According to r2SCAN+rVV10, the reaction benzaldehyde → C7H5O* + H* (by C-H scission) on Ru(0001) (clean surface) (supercell area of 1.01 nm²) has a C-H distance at the transition state (a bond that the reaction breaks) of 1.54 Å, a lower bound on the transition state's imaginary frequency of 723 cm-1 and a zero-point correction to the transition-state energy (relative to the separated reactants) of -0.19 eV. At the r2SCAN+rVV10 level, the reaction Hf(NEtMe)4 → C12H31HfN4* + H* (by C-H scission; Hf(NEtMe)4 = tetrakis(ethylmethylamido)hafnium) on Mo(110) (clean surface) (supercell area of 1.12 nm²) (remark: crowded by its periodic images) shows a C-H distance at the transition state (a bond that the reaction breaks) of 1.54 Å, a lower bound on the transition state's imaginary frequency of 1063 cm-1 and a zero-point correction to the transition-state energy (relative to the separated reactants) of -0.19 eV. According to r2SCAN+rVV10, the reaction HfCp(OMe)3 → C8H13HfO3* + H* (by C-H scission; HfCp(OMe)3 = (cyclopentadienyl)trimethoxohafnium) on Cu(111) (clean surface) (supercell area of 0.88 nm²) (remark: crowded by its periodic images) has a C-H distance at the transition state (a bond that the reaction breaks) of 1.66 Å and a lower bound on the transition state's imaginary frequency of 668 cm-1. According to r2SCAN+rVV10, the reaction Ta(NtBu)(NMe2)3 → C10H26N4Ta* + H* (by C-H scission; Ta(NtBu)(NMe2)3 = (tert-butylimido)tris(dimethylamido)tantalum) on W(110) (clean surface) (supercell area of 1.13 nm²) has a C-H distance at the transition state (a bond that the reaction breaks) of 1.29 Å, a lower bound on the transition state's imaginary frequency of 665 cm-1 and a zero-point correction to the transition-state energy (relative to the separated reactants) of -0.19 eV.